| formula | space group | case | functional | electron-phonon coupling strength λ | electronic mean free path ℓ at room temperature [nm] |
|---|---|---|---|---|---|
| Ca2Li3Ga | No. 8 | in the unit cell of Ca2Au3Ga | PBEsol | 0.775 | 2.369 |